compound  space group  case  functional  remark  mean electron mass [m_e]
Ag2CuTaTe4  No. 111  -  MS1  -  0.93
InRbSSe  No. 10  -  DFT-r2SCAN  -  0.20
H6Li2OS3  No. 8  -  rev-vdW-DF2  -  0.56
Cd2Hg4Se3Te9Zn6  No. 42  -  DFT-r2SCAN  -  0.06
alpha-SeSn  -  sheet, thickness of 3 layers  r²SCAN+rVV10  -  0.18
Ga2AlPAs2  Imm2  -  DFT-r2SCAN  -  0.12
Cu2TeCl6  R-3  -  mBEEF  doubtful  1.06
Br5InTl4  No. 87  -  vdW-DF2  -  0.33
W3MoS4Te4  Cm  -  DFT-HSE06  -  0.84
AsNa5O4Te  No. 129  -  HISS  -  0.37
Ba2In2O5  C2/m  -  SCAN+rVV10  -  0.32
Ca3MgC6  Pm  -  GLLB-SC  -  0.90
Be2S3TeZn2  No. 8  -  DFT-PBEsol  doubtful  0.40
LaAgMo2O8  I-4  -  DFT-r2SCAN  doubtful  1.60
Al4CdMnO8  No. 216  -  DFT-PBEsol  -  0.32
AcBr2I  No. 63  -  DFT (LDA)  -  0.64
AsSbSiZn  No. 24  -  r²SCAN+SOC  -  0.09
Au2F8Mg  No. 12  -  rVV10  doubtful  1.18
CdKLiO2  No. 12  -  vdW-DF-C09  -  0.37
F8SiSr2  No. 12  -  vdW-DF3-opt2  -  0.56
Ca3SeTe2  P-3m1  -  DFT-PBEsol  -  0.34
CsMg2P2Rb  No. 99  -  TASK  -  0.43
Cs4HF2Br  Pmmm  -  DFT-r2SCAN  -  0.60
CdI2  No. 164  sheet, thickness of 4 layers  HSE03  -  0.46
MgO6Si2Sn  No. 146  sheet, thickness of 3 layers  rev-vdW-DF2  -  1.06
As6BrCa4ClO24Pb6  No. 147  -  HISS  -  0.92
W2MoSe2S2Te2  Cm  -  rev-vdW-DF2  doubtful  0.60
BeCd2O3  No. 36  -  DFT-r2SCAN  -  0.25
Ge3S4Se4Sn  No. 16  -  r²SCAN+D3(BJ)  -  0.55
I2Mg  No. 156  sheet, thickness of 2 layers  rVV10  -  0.41
Fr2I4Sn  No. 139  -  r²SCAN+rVV10  -  0.18
I6MgPb2  No. 12  -  rVV10  -  0.37